DFT results

At the HSE06 on r2SCAN+rVV10 geometries level, 2H-WSe2 (P63/mmc) containing 2.0×10²¹ cm⁻³ substitutional As_Se defects (6.25% of Se sites) (neutral dopants periodically arranged in the layered bulk, cell fixed to the undoped r2SCAN+rVV10 one, spin-orbit interaction omitted) (remark: this method missed its lab check) shows an optical effective mass along c of the undoped host in the rigid-band approximation at the same hole concentration of 1.50 m₀ and an optical effective mass perpendicular to the c axis of the undoped host in the rigid-band approximation at the same hole concentration of 0.687 m₀. At the r2SCAN+rVV10 level, polar o-phase (Pca21) ZrO2(001) with RhAl(110) top and bottom contacts shorted together (8 cation planes thick, CsCl-type RhAl strained to fit the film, abrupt single-domain model, polarization counted from cubic fluorite, at the interface that the polarization points away from) (remark: not checked against measurements) shows an interfacial Zr–Rh contact density (Zr in the film, Rh in the electrode) of 8.8 per nm², a minimum distance between Zr in the film and Rh in the electrode of 2.93 Å, a mean contact distance d(Zr_film–Rh_electrode) of 3.25 Å, an interfacial Zr–Al contact density (Zr in the film, Al in the electrode) of 10.0 per nm², a minimum distance between Zr in the film and Al in the electrode of 3.05 Å and a mean contact distance d(Zr_film–Al_electrode) of 3.27 Å. According to PBEsol, ZnTe in F-43m has a lattice constant a of 6.071 Å. Measurements on it find a = 6.101 Å (zincblende, 298 K). At the PBE0-D3(BJ)//ωB97X-D3(BJ) level, the gas-phase dissociative ionization e⁻ + SnCl(NMe2) → SnCl⁺ + NMe2 + 2 e⁻ (remark: not checked against measurements) shows a thermochemical threshold at 0 K of 9.86 eV.